Computed values

Q: What does PBEsol give for antipolar orthorhombic HfO$_2$?
A: The formation energy is -3.6 eV atom⁻¹.
As measured, HfO2 (monoclinic, P21/c) has a formation enthalpy of -1144.7 kJ/mol (298 K).

Q: What does WC give for Ba$_2$OI$_2$ (Cmmm) (-1% uniaxial strain along [010])?
A: The theoretical smallest valence-to-conduction band gap at the same k-point is 2.591 eV.